Computed values

r²SCAN+rVV10, harmonic run on tetragonal Li2ZnGeTe4 (space group I-4) finished: RMS displacement of Ge along one axis at 298 K (r2SCAN+rVV10) = 0.122 Å
r²SCAN+rVV10 run on monoclinic In6Te2Se7 (space group Cm) finished: average volume per atom = 28.9 Å^3/atom
derived from HSE06 and from r²SCAN's bands fitted to HSE06's (with spin-orbit coupling) run on cubic Na3SbS3 (space group P2_13) finished: theoretical band-gap energy (incl. SOC) = 3.17 eV
r2SCAN run on orthorhombic IrO2 (space group Pbcn) finished: D_calc = 11.82 g/cm^3, formation energy ΔEcp relative to the most competing phases = 92 meV/atom, atomisation energy per atom = 5.13 eV per atom, density of states at the Fermi level = 0.67 per eV per atom [observed: IrO2 (P42/mnm): density 11.7 g/cm³; IrO2 (tetragonal, P42/mnm): cohesive energy 4.6736 eV per atom (0 K)]
r2SCAN run on trigonal RbHTe (space group P-3m1) finished: theoretical Eg^dir = 2.92 eV
PBEsol run on tetragonal NaLiBi2 (space group P4/mmm) finished: intrinsic (phonon-limited) resistivity along the easy transport direction at room temperature = 11.40 uOhm cm, electrical resistivity anisotropy ratio (max/min) = 4.01, phonon contribution to the electrical resistivity at 77 K (Ziman formula) = 3.51 uOhm cm, relative temperature coefficient of the electron-phonon resistivity, d(ln ρ)/dT, at room temperature = 0.34 % per K, τ_Drude(300 K) = 5.5 fs, ħω_p (PBEsol) = 7.67 eV
r²SCAN+rVV10 run on orthorhombic InI (space group Cmcm) finished: largest principal effective mass of holes = 0.69 m_e, energy separation to the next band at the valence band maximum = 1.12 eV, minimum CB to CB+1 separation ΔE_min around the CBM = 0.87 eV, minimum VB1–VB2 splitting over states near the VBM = 0.79 eV, limited density-of-states mass mde for electrons = 0.43 m_e
LDA run on rhombohedral Na3YF6 (space group R3) finished: magnetization M = 0.00 μ_B/atom
HSE06 run on Cu2GaAlTe4 (space group I-42m) finished: average volume per atom = 27.6 Å^3/atom
r2SCAN run on tetragonal TiPd3 (space group I4/mmm) finished: intrinsic (phonon-limited) resistivity along the easy transport direction at room temperature = 11.96 uOhm cm, electrical resistivity anisotropy ratio (max/min) = 1.33, electrical resistivity due to phonon scattering at 77 K, calculated with Ziman's formula and the r2SCAN functional = 2.19 uOhm cm, temperature coefficient of resistivity (TCR) due to electron-phonon scattering at room temperature, calculated with r2SCAN = 0.362 % per K, Drude momentum relaxation time at room temperature calculated with r²SCAN = 21.4 fs, r2SCAN plasma frequency = 4.00 eV
r²SCAN+rVV10 run on triclinic Cu6W5S10I6 (space group P1) finished: average volume per atom = 22.5 Å^3/atom
r2SCAN run on orthorhombic SrTe2O6 (space group Ima2) finished: magnetization M = 0.00 μ_B/atom
r²SCAN+rVV10, for one domain at 0 K run on hexagonal CaZnPCl (space group P6_3mc) finished: magnitude of the longitudinal piezoelectric coefficient d33 along c = 8.2 pC/N
LDA run on BaCu2As2 (space group I4/mmm) finished: density of states at the Fermi level = 0.45 per eV per atom
r2SCAN run on orthorhombic BaGe5 (space group Imma) finished: hyperbolic window width ΔE = 0.79 eV, CIELAB chroma = 4, lightness L* = 80, color coordinate a* = 1, CIE 1976 colour parameter b* = -3, smallest principal plasma frequency ħω_p = 1.83 eV
r²SCAN+rVV10 with independent particles and r²SCAN+rVV10's gap run on RbAuSe (space group Pmma) finished: independent-particle electronic dielectric constant = 6.18, polarization anisotropy of the absorption onset = 1.09 eV
HSE06 run on rhombohedral Sr2BiSbO6 (space group R-3) finished: average volume per atom = 14.7 Å^3/atom
r²SCAN+rVV10 run on trigonal CsBi2ClF6 (space group P-3m1) finished: lowest optical phonon frequency ω_opt(Γ) = -44 cm^-1, highest zone-centre vibrational frequency including the LO shift = 500 cm^-1
r2SCAN run on rhombohedral PtCuBe4 (space group R3m) finished: D_calc = 8.39 g/cm^3, formation energy ΔEcp relative to the most competing phases = 108 meV/atom, atomisation energy per atom = 4.45 eV per atom, density of states at the Fermi level = 0.31 per eV per atom
r2SCAN run on monoclinic AuRhS2 (space group C2/m) finished: εs = 19.0
r2SCAN run on hexagonal CaYAl2Si2 (space group P-6m2) finished: average volume per atom = 21.2 Å^3/atom
Boltzmann equation in r²SCAN run on orthorhombic AlSiP3 (space group Pnma) finished: average lattice thermal conductivity at room temperature (r2SCAN) = 11.35 W/(m K)
r2SCAN run on Hf2RuPdSn2 (space group P-4m2) finished: E_form = -0.56 eV per atom
r2SCAN run on hexagonal LiMoB4 (space group P6/mmm) finished: magnetization M = 0.00 μ_B/atom
r2SCAN run on tetragonal Co2AlSi3 (space group P-4m2) finished: theoretical bandgap energy = 0.00 eV
PBEsol, quasi-harmonic to first order run on MoP2 (space group P-6m2) finished: average linear thermal expansion coefficient at room temperature (PBEsol) = 4.4 ppm/K, average linear thermal expansion coefficient from 300 to 1000 K calculated with PBEsol = 5.1 ppm/K, Grüneisen γ (PBEsol, 300 K) = 0.86, isochoric thermal pressure coefficient at room temperature calculated with the PBEsol functional = 1.83 MPa/K
r2SCAN run on orthorhombic BiSeI (space group Pmmn) finished: clamped-ion dielectric permittivity ε(∞) = 12.83
r²SCAN+rVV10 with independent particles and HSE06's gap run on InOF (space group Fddd) finished: independent-particle electronic dielectric constant = 3.24, Abbe's number = 30.8, polarization anisotropy of the absorption onset = 1.16 eV, photovoltaic efficiency limit for an absorber thickness of 500 nm = 1.7 %, optical absorption coefficient α at 589 nm = 0.00 per μm
r2SCAN run on cubic YAl2 (space group Fd-3m) finished: phonon-limited resistivity at room temperature along the most conductive direction (r2SCAN) = 28.50 uOhm cm, resistivity anisotropy ρ_max/ρ_min (r2SCAN) = 1, electrical resistivity due to phonon scattering at 77 K, calculated with Ziman's formula and the r2SCAN functional = 3.22 uOhm cm, relative temperature coefficient of the electron-phonon resistivity, d(ln ρ)/dT, at room temperature = 0.385 % per K, Drude momentum relaxation time at room temperature calculated with r²SCAN = 12.4 fs, r2SCAN plasma frequency = 3.72 eV
r²SCAN+rVV10 run on tetragonal NaCaBe2As4 (space group P4mm) finished: smallest principal plasma frequency ħω_p = 0.18 eV, α_sol (flat surface) = 44 %, Q_LSP (−ε′/ε″) at 633 nm = 1.12, R(633 nm) = 62 %, daylight transmittance at a film thickness of 10 nm = 76 %, difference in reflectivity between polarization directions at a wavelength of 633 nm = 54 points
HSE06 run on orthorhombic RbAuO2 (space group Cmcm) finished: theoretical Eg^dir = 3.86 eV, D_calc = 5.90 g/cm^3, formation energy ΔEcp relative to the most competing phases = -113 meV/atom [observed: density 6.2 g/cm³ (KCuO2 type, X-ray diffraction)]
r2SCAN run on trigonal SrPb2Sb2 (space group P-3m1) finished: average volume per atom = 36.9 Å^3/atom